crystal & space group & system & functional & remark & energy gain of the trapped state over the delocalized state [eV] \\
\hline
cadmium zinc telluride (CdZn₂Te₃) & Cc, No. 9 & electron self-trapping & r2SCAN+rVV10 & no self-trapped carrier was found & 0.00 \\
tritin tetraoxide (Sn₃O₄) & P2₁/c, No. 14 & electron self-trapping & r2SCAN+rVV10 & no self-trapped carrier was found & 0.00 \\
NaLi₃SiO₄ & I4₁/a, No. 88 & electron self-trapping & r2SCAN & no self-trapped carrier was found & 0.00 \\
barium phosphide (BaP₈) & P1̄, No. 2 & self-trapped hole (STH) & r2SCAN & no self-trapped carrier was found & 0.00 \\